| formula | symmetry | system | observed | method | work function [eV] |
|---|---|---|---|---|---|
| ZrCuSiAs | P4/nmm | (100)-oriented surface, 3.6-Å-thick slab | - | PBEsol | 4.76 |
| W3Ge2Si4 | C2/m | (001) surface, 4.5 Å film | - | PBE | 4.82 |
| MnP-type platinum silicide | - | (001)-oriented surface, 6.0-Å-thick slab | PtSi (Pnma): work function = 4.97 eV | r²SCAN | 4.82 |
| LiCdPtSn | F-43m | (110) surface, 6.9 Å film | - | PBEsol | 4.25 |